As4Ca5P4 (C2/m, monoclinic)
functional: HSE
computed band-gap energy: 1.68 eV

vertical MgAl2Se4/SnSe2 heterostructure of monolayers
functional: r2SCAN+rVV10 with HSE06 band edges
remark: unreliable, as it has next to no gap
conduction band discontinuity ΔE_c (positive if higher in MgAl2Se4): 1.58 eV

Pna2_1 CdP2(110)/R-3m RbLuO2(0001) heterostructure
functional: r2SCAN+rVV10 with HSE06 band edges
valence band discontinuity ΔE_v (positive if higher in CdP2): 0.167 eV
conduction band discontinuity ΔE_c (positive if higher in CdP2): -2.89 eV

interface of AlAs0.1875P0.3125Sb0.5 with InSb0.3125P0.6875, strained to InP (001)
functional: HSE06 + spin-orbit coupling
valence band discontinuity ΔE_v (positive if higher in AlAs0.1875P0.3125Sb0.5): -0.431 eV

R-3m TlBiS2(0001)/F-43m GaAs(111)A interface, lattice match 2
functional: r2SCAN+rVV10
work of separation (WoS): 0.337 J m-2
minimum atom–atom distance between film and substrate: 2.77 angstrom
interface dipole Δ: -0.306 eV

R-3c AlF3(10-14)/Pm-3m Ca3SnO(110) interface
functional: r2SCAN+rVV10
work of separation (WoS): 1.00 J m-2
minimum atom–atom distance between film and substrate: 2.29 angstrom
interface dipole Δ: 2.98 eV

Hf5Ge3/Ge(001) metal-semiconductor junction
functional: r2SCAN with HSE06 band edges
electron injection barrier: 0.748 eV
hole injection barrier: -0.0952 eV

monolayer PdS2 on NbN(100)
functional: r2SCAN+rVV10 with HSE06 band edges
remark: the sheet didn't stay whole; this method failed a lab check: a barrier's change between two contacts, against spectra
electron injection barrier: 0.871 eV
hole injection barrier: 1.37 eV

AgAl2CuTe4 (I-4, tetragonal)
functional: r²SCAN
net magnetization: 0.00 μB/atom

P-3m1 TiTe2(0001)/Pn-3m Cu2O(111) interface
functional: r2SCAN+rVV10
minimum atom–atom distance between film and substrate: 2.53 angstrom
interface dipole Δ: 0.220 eV

R-3m SrCN2(11-20) on P63mc CdBr2(0001) [4H polytype], fit 2
functional: r2SCAN+rVV10 with HSE06 band edges
valence band discontinuity ΔE_v (positive if higher in SrCN2): 2.96 eV
conduction band discontinuity ΔE_c (positive if higher in SrCN2): 3.48 eV

P4/mmm TiAl(110) deposited on Pbam PbZrO3(001), lattice match 2
functional: r2SCAN+rVV10 with HSE06 band edges
remark: this method failed a lab check: a barrier's change between two metals on one substrate
electron injection barrier: 0.279 eV
hole injection barrier: 3.25 eV